Calculated properties

Pb3Zn3S2Se4 (Cm) / GGA-PBEsol / calculated energy band gap 0.8 eV
GaAl4N2P3 (I-4m2), under uniaxial strain of +1% in the [001] direction / GGA-PBEsol / energy difference ΔE with respect to the unstrained lattice 0.320 meV per atom / applied uniaxial stress (σ > 0 for tension) 0.708 GPa
C2H6Hg2O6S2 (C2/c), at 6 GPa / r²SCAN+D3(BJ) (remark: doubtful) / electron effective mass m* 0.71 m_0
Ti5FeZn4 (P4/mmm) / GGA-PBEsol / ρ_calc 6.416 g/cc / mean distance to the closest neighbouring atom 2.643 Å / unit cell dimension a 2.986 Å / Ti-site bond distance averaged over the first neighbor shell 2.742 Å
MgGaF5 (P-1) / GGA-PBEsol / electron effective mass m* 0.62 m_0
SrAg3 (R-3m) / r²SCAN+SOC / DOS within ~0.2 eV of EF 0.338 states/eV per atom / mean Fermi speed 8.697 10⁵ m/s
LuScSi2 (Amm2) / r²SCAN / mean atomic volume 19 Å³ per atom
Rb2NaZnF6 (I4/mmm), cell parameters taken from K2NaZnF6 / WC (remark: doubtful: the average over energy may be far from the value at the Fermi level itself, and can even change the other way) / DOS within ~0.2 eV of EF 0.905 states/eV per atom
YNiMn (Pmma) / GGA-PBEsol / DOS within ~0.2 eV of EF 1.228 states/eV per atom
Rh3Ni3Ru2Al8 (P4mm) / PET-OMat-S (machine-learned potential) / formation energy per atom -0.8 eV atom⁻¹
Cd2SnS3 (Immm) / AM05 / formation energy per atom -0.5 eV atom⁻¹
Cd3Se2Te (P3m1) / r²SCAN / mean atomic volume 31 Å³ per atom